Cu2NbSi4Zr (P4mm, no. 99) / r2SCAN / average volume per atom: 14.7 Å3/atom